First-principles data

| formula | symmetry | system | functional | remark | energy relative to its best terrace site [eV] |
|---|---|---|---|---|---|
| Ru | P63/mmc | adsorbed atomic I on the (0001) surface, unreconstructed, with the A step (close-packed, with a square microfacet), on the vicinal (01-19) surface with terraces 10.5 Å wide on average, between A and B steps in turn, one I per 8.1 Å of step, with I in the terrace's middle, in an hcp hollow, bonded to 3 Ru of the terrace | PBEsol | not checked against measurements | 0.06 |